DFT results

## BN (space group #187)
GFN1-xTB (tight binding) results
energy relative to the P63/mmc phase: 0.34 meV atom⁻¹

## InS (space group #194), relaxed from the NiAs structure type
LDA results
remark: doubtful: it includes the strain energy of another functional's geometry
energy relative to the P63/mmc phase: 72.44 meV atom⁻¹

## westerveldite (FeAs)
PET-OMat-S (machine-learned potential) results
remark: not the ground state
energy relative to the P63/mmc phase: -58.32 meV atom⁻¹

## 3R graphite (C), relaxed from R-3m polymorph 2
PET-OMat-S (machine-learned potential) results
remark: doubtful: it includes the strain energy of another functional's geometry
energy relative to the P63/mmc phase: -0.24 meV atom⁻¹